Computed values

## CsBaH$_3$ in Pm-3m, cubic
LAK results
calculated minimum direct energy gap: 2.572 eV

## U$_2$PN$_2$ in I4/mmm, tetragonal
DFT (LDA) results
magnetic moment per atom: 0.1 Bohr magnetons per atom